At the r2SCAN+D3(BJ)-ATM+SOC level, Ca1 Cs1 P1 (No. 129) (8 GPa) shows an average volume per atom of 27.9 Å³/atom. At the LDA level, Al4 Co6 Mn1 V1 (No. 139) shows a calculated energy gap of 0.00 eV.